Crystal, System, Theory, Remark, "lg(r/s⁻¹) per free surface site, gas → TS, 1 Torr, 400 °C", "lg(r/s⁻¹) per free surface site, gas → TS, 1 Torr, 600 °C", "lg(r/s⁻¹) per free surface site, gas → TS, 1 Torr, 800 °C", "lg(r/s⁻¹) per free surface site, gas → TS, 1 Torr, 1000 °C"
clean silicon (001) surface with a 2×1 reconstruction, "reaction GeH3SiH3(g) → GeH3* + SiH3* (dissociative adsorption; the two halves go to opposite ends of two neighbouring dimers) at whichever two nearby dimer atoms give the lowest path (bare Si and bare Si), 2.36 nm² surface cell", transition-state theory on RPBE//r2SCAN+rVV10, r2SCAN+rVV10 missed its lab check on barriers; other bonds change too, -1.0, -0.4, 0.1, 0.4